DFT results

Compound; Case; Method; Remark; Slope of defect formation energy vs. (001) biaxial tensile strain, charge state +3, Fermi level at VBM [meV/%]; Strain sensitivity of the charged-state formation energy at the VBM, q = +3, uniaxial tensile stress along [100], signed per unit tensile strain [meV/%]
m-HfO2; C incorporated on the O sublattice, minimum-energy configuration at every charge state; HSE06; "the supercell may bias an open shell's anisotropy; not checked against measurements"; -35; 55